Simulation summary

MACE-MPA-0+D3(BJ) (machine-learned potential) gives CuBiAsCl (space group R3m) (at 4 GPa) an average volume per atom of 23.5 Å³ per atom.
DFT (PBE) predicts that CoAuIn$_{4}$ (space group R$\bar{3}$m) (-2.4% biaxial strain in the (10-10) plane) has a mean density of states in a window of roughly ±0.2 eV centred on E$_{F}$ of 0.583 states/eV per atom, a strain-induced change in total energy of 8.797 meV per atom and a half-trace of the in-plane stress tensor (compression negative) of -2.628 GPa.
SevenNet-0 (machine-learned potential) predicts that cubic ZrO2 (space group Fm-3m) has a ΔE$_{f}$ of -3.31 eV per atom. Experiment gives ZrO2 (monoclinic, P21/c) a formation enthalpy of -259 kcal/mol (298 K).
DFT (PBEsol) predicts that HfWSiGeO$_{8}$ (space group Imm2) has a crystal density of 8.026 g/cm^3, an average nearest-neighbour interatomic distance of 1.854 angstrom, a length of lattice vector a of 6.456 angstrom, a b of 6.546 angstrom, a unit cell dimension c of 5.787 angstrom and a ⟨d⟩ from the W site to its 6 NNs of 2.013 angstrom.
DFT-LDA predicts that YPt$_{5}$ (space group P6/mmm) has an average volume per atom of 17.4 Å³ per atom.
PBE+U predicts that Na$_{4}$Cr$_{6}$TlO$_{12}$ (space group P$\bar{1}$) has a length of lattice vector a of 6.086 angstrom, a b of 7.239 angstrom and a unit cell dimension c of 7.320 angstrom.
DFT (PBE) predicts that AuAg2In3 (space group Fmm2) (remark: doubtful) has a mean density of states in a window of roughly ±0.2 eV centred on E$_{F}$ of 0.305 states/eV per atom.
rev-vdW-DF2 gives a sheet of GeSb2Se4 (remark: doubtful) a VBM depth below vacuum of 5.04 eV.